Calculated properties

- cubic LiMn3VN4 (space group P-43m, no. 215): r2SCAN+rVV10 largest site-resolved magnetic moment 3.49 μ_B, spontaneous magnetization 0.00 T, energy of the lowest non-ferromagnetic order relative to the ferromagnetic state -223 meV per magnetic atom
- LiGaS2 (space group I-42d): an optimally tuned hybrid (PBE-based, with a spin-orbit correction) excess of the minimum direct energy gap over Eg as predicted by the optimally tuned hybrid 0.00 eV